[r²SCAN] tungsten carbide (P-6m2), He at a vacancy trap on the W sublattice, He with 6 C and 8 W neighbors: d_min(He-C) = 2.33 Å, d_min(He-W) = 2.77 Å, off-center displacement of He from the vacancy at the nearest ideal W site = 0.00 Å